crystal	space group	case	functional	result
ScAlO3	C2/m	(001) surface, 11.5 Å film	PBE	E_vac − E_VBM 6.5 eV
L10 PdAu	P4/mmm	-	PW91	atomic volume 17 Å^3/atom